Simulation summary

Formula & Case & Method & Remark & Result \\
\hline
bare alpha-Al₂O₃ (0001) & surface Al atom (bonded to 5 O; 1.7 Å below the adsorbate-free surface's top heavy atom) beside the adsorbed product of the step WF5* → WF4* + F* (earlier: WF6 dissociates at its bond to F), coverage 0.73 × 10¹⁴ cm⁻² & HSE06 ΔSCF on r2SCAN+rVV10 geometries & its lab check passed, but had no case like this; its calibration, in a metal, may not carry over; the product may have lower forms & Al 2p3/2 binding energy (referenced to the vacuum level of the adsorbate-free surface, calibrated to one measured line) 79.48 eV \\
clean Al(111) surface & surface Al atom (bonded to 8 Al, and to C of the adsorbate; 0.3 Å above the adsorbate-free surface's top heavy atom) beside intact adsorbed hexafluorobutadiene, coverage 0.91 × 10¹⁴ cm⁻² & PBEsol ΔSCF on r2SCAN+rVV10 geometries & its lab check passed, but had no case like this; at best metastable, as a reacted form is lower & BE(Al 2p3/2) relative to the Fermi edge with single-line experimental calibration 72.59 eV; Al 2p3/2 relative binding energy (substrate line set to zero) -0.05 eV \\